DD-r2SCANH run on H1 I1 O1 Sr1 (C2/m, monoclinic) finished: computed largest eigenvalue gap in the neighborhood of the Fermi level = 6.340 eV, computed HOMO-LUMO gap = 6.340 eV
DFT (r2SCAN) run on As1 Hf2 P1 (R3m, rhombohedral), Zr replacing Hf (site 2 of 2), 1/26 substitution finished: energy of substitution = -0.38 eV
optB88-vdW run on PdAuAl4 (P4/mmm), (101) surface, 10.3 Å film finished: density of states N(E) averaged over approximately E_F ± 0.2 eV = 0.392 states/eV per atom
DFT (LDA) run on (110) Ag2 Cl3 Na1 surface (I4/mmm, tetragonal), 11.0-Å-thick slab finished: ionization potential = 5.79 eV
DFT (LDA) run on Hf1 S3 Te1 W1 (Cm, monoclinic) finished: computed band gap = 0.00 eV
r2SCAN+rVV10 run on Bi1 Ir1 O8 Sc2 (Cmmm, orthorhombic), neutral O vacancy (next to 1 Bi, 1 Ir and 1 Sc), 24-atom simulation cell (remark: not the ground state) finished: total spin moment m_s of the cell = 4 μ_B, maximum spin magnetic moment on a single atom = 0.946 μ_B
PBEsol+SOC run on tetragonal SiS2, Rh replacing Si, 1/8 substitution finished: total spin moment m_s of the cell = 0.995 μ_B, maximum spin magnetic moment on a single atom = 0.402 μ_B, maximum magnitude of the site-projected orbital moment = 0.002 μ_B
hybrid DFT (HSE06) run on Cd8 S3 Se1 Te4 (Pm, monoclinic) (remark: doubtful: it includes the strain energy of another functional's geometry) finished: energy of mixing ΔE_mix (reference states: Cd2SeTe and Cd2STe, both in space group R3m) = 0.499 meV per atom
HSEsol run on (101) Hf2 Ir3 Mg1 surface (P4/mmm, tetragonal), 9.0-Å-thick slab finished: computed band gap = 0.00 eV
r2SCAN+SOC run on (101) Cu1 In2 Pd3 surface (P4/mmm, tetragonal), 9.2-Å-thick slab finished: surface energy σ = 1.43 J/m^2
DFT (r2SCAN) run on CuAl11 (C2/m), (100) surface, 14.5 Å film finished: surface energy σ = 0.86 J/m^2
HSE12 run on güggenite (MgCu2O3), Cr replacing Cu, 1/16 substitution (remark: doubtful) finished: total spin moment m_s of the cell = 1.655 μ_B
r2SCAN+SOC run on Au3 Ca2 In2 Pd1 (P3m1, trigonal), neutral Ca vacancy (14-fold site), 32-atom simulation cell finished: density of states N(E) averaged over approximately E_F ± 0.4 eV = 0.419 states/eV per atom
r2SCAN+D3(BJ) run on CsSiP2O7F (P21), Sb substituting for P (site 2 of 2), 1 in 8 (remark: doubtful: the cell isn't fully relaxed) finished: energy of substitution = 5.19 eV
DFT (r2SCAN) run on Mn3B2 (P4/mbm), (101) surface, 6.4 Å film finished: total magnetic moment per atom = 1.25 μB per atom
DFT (r2SCAN) run on (110) Cu1 In2 La1 surface (Cmcm, orthorhombic), 8.3-Å-thick slab finished: surface energy σ = 1.03 J/m^2